DFT results

Calculations on SOCl2 [P21/m] with r²SCAN+D3(BJ) yield a lowest optical phonon frequency at Γ (imaginary shown as negative) of 39.73 cm^-1.